According to optB88-vdW//r²SCAN+rVV10, the reaction [C5H13O2Si]* + Ru(tmm)(CO)3 → [C5H13O2Si]Ru(tmm)(CO)2* + CO (Ru(tmm)(CO)3 = tricarbonyl(trimethylenemethane)ruthenium) at a full inhibitor layer of trimethoxy(propyl)silane (bound by Si(nPr)(OMe)3 + H* → SiC5H13O2* + CH4O; 2.8 per nm²) on a-SiO2 with an OH site density of 4.1 sites/nm² (1.45 nm² cell) (remark: not checked against measurements; an unconfirmed saddle; one patch of a glass that a learned potential made; the slab has a lower form) has a transition-state energy (relative to the separated reactants) of 1.03 eV and an activation barrier (from the adsorbed state) of 1.65 eV.